DFT results

Fe2VO5 [P-1] by a test of r2SCAN+U's magnetic order (no splitting calculated) (remark: not an altermagnet) → mean altermagnetic spin-splitting energy calculated with the HSE06 hybrid functional 0.000 eV
MnF3 [C2/c] by a test of r2SCAN+U's magnetic order (no splitting calculated) → mean altermagnetic spin-splitting energy calculated with the HSE06 hybrid functional 0.000 eV
VMn4O10 [P4_2/mnm, no. 136] by a study of an altermagnet's splitting in HSE06 (with r2SCAN+U's k-mesh correction) (remark: from a coarse k-mesh) → mean altermagnetic spin-splitting energy calculated with the HSE06 hybrid functional 0.074 eV
MnTeO4 [I4_1md, no. 109] by a test of r2SCAN+U's magnetic order (no splitting calculated) (remark: not an altermagnet) → mean altermagnetic spin-splitting energy calculated with the HSE06 hybrid functional 0.000 eV
CuFeO5As [Pnnm, no. 58] by a test of r2SCAN's magnetic order (no splitting calculated) (remark: not an altermagnet) → mean altermagnetic spin-splitting energy calculated with the HSE06 hybrid functional 0.000 eV
Fe2Mn2Ni2Zn2Sm4Ba4O21 [P-4m2, no. 115] by a study of an altermagnet's splitting in HSE06 (with r2SCAN's k-mesh correction) (remark: from a coarse k-mesh) → mean altermagnetic spin-splitting energy calculated with the HSE06 hybrid functional 0.101 eV
α-manganese dioxide by a study of an altermagnet's splitting in HSE06 (with r2SCAN's k-mesh correction) (remark: from a coarse k-mesh) → mean altermagnetic spin-splitting energy calculated with the HSE06 hybrid functional 0.086 eV
OsTbO4 [P2_1/c, no. 14] by HSE → mean altermagnetic spin-splitting energy calculated with the HSE06 hybrid functional 0.037 eV
MoNBr2 [Ama2] by a test of r2SCAN+U+rVV10's magnetic order (no splitting calculated) (remark: not an altermagnet, but too close in energy to one to be ranked) → mean altermagnetic spin-splitting energy calculated with the HSE06 hybrid functional 0.000 eV
V3O4 [I4_1/amd, no. 141] by HSE → mean altermagnetic spin-splitting energy calculated with the HSE06 hybrid functional 0.048 eV
Ni5GeO10B2 [C2/c, no. 15] by a test of r2SCAN+U's magnetic order (no splitting calculated) → mean altermagnetic spin-splitting energy calculated with the HSE06 hybrid functional 0.000 eV
Fe2O5As [P2_1/c, no. 14] by a test of r2SCAN+U's magnetic order (no splitting calculated) → mean altermagnetic spin-splitting energy calculated with the HSE06 hybrid functional 0.000 eV